DFT results

compound	symmetry	theory	result
ScMg3	P63/mmc	r²SCAN	mean Bader charge (Sc) 0.91 e
Mn2Rh3Ir2	C2/m	r²SCAN	mean Bader charge (Mn) 0.90 e; mean Bader charge (Rh) -0.24 e; mean Bader charge (Ir) -0.53 e